| formula | case | functional | remark | binding energy of the Mo 3d5/2 photoemission line (zero at the Fermi level, calibrated using one measured line) [eV] | EB(Mo 3d5/2) − EB(substrate Mo 3d5/2) [eV] |
|---|---|---|---|---|---|
| Mo(110), with half a layer of O in threefold hollows (2×1) | surface Mo atom (bonded to 2 O and 10 Mo, and to O of the adsorbate; 1.1 Å below the adsorbate-free surface's top heavy atom) beside reacted BuPO3H2 (split into C4H10O3P (on Mo) and H (on O)), coverage 0.55 per nm² | PBEsol ΔSCF on r²SCAN+rVV10 geometries | its lab check passed, but had no case like this; other products may be lower | 228.33 | 0.44 |